DFT results

formula & system & functional & remark & result \\
\hline
interstitial O$_2$ molecule in a-InGaZnO of composition In:Ga:Zn = 3:1:1 & site bordering a void, geometry at charge 0: spin-triplet O$_2$, both O atoms without metal bonds & DD-PBE0 & a learned potential made the glass; not checked against measurements, and a related check on crystals missed; one site in one model & (0/2-) CTL below the CBM 0.33 eV; (0/-) CTL below the CBM 0.16 eV; (-/2-) CTL below the CBM 0.51 eV \\
H_i in amorphous InGaZnO$_4$ & 168-atom cell, configuration 1 & hybrid DFT (HSE06) & a learned potential made the glass; not checked against measurements; the RPA puts such levels lower in energy & depth of the (+1/-1) level below the conduction band edge with each charge state at its most stable site and only the hydride counted at -1 -0.80 eV; (+1/-1) charge transition level below the conduction band minimum, between the most stable site of each charge state -0.48 eV \\
self-trapped holes (a peroxide at charge +2) in amorphous In-Ga-Zn oxide (In:Ga:Zn = 1:3:6) & on atoms within a few Å of an O site at the top of the valence band, originally bonded to Ga at 1.87 Å, Zn at 1.94 Å, Zn at 1.95 Å, Zn at 2.24 Å & HISS & a learned potential made the glass; not checked against measurements, and a related check on crystals missed; a single hole may be bound too weakly; one site in one model & (2+/+) CTL below the CBM 1.79 eV; (+/0) CTL below the CBM 2.77 eV; (2+/+) CTL above the VBM 1.98 eV; (+/0) CTL above the VBM 1.00 eV \\
interstitial H in amorphous In-Ga-Zn-O with an In:Ga:Zn atomic ratio of 4:2:3 & 168-atom cell, configuration 1 & HSE06 (relaxed in HSE06) & a learned potential made the glass; not checked against measurements; the RPA puts such levels lower in energy & depth of the (+1/-1) level below the conduction band edge with each charge state at its most stable site and only the hydride counted at -1 -1.06 eV; (+1/-1) charge transition level below the conduction band minimum, between the most stable site of each charge state -1.00 eV \\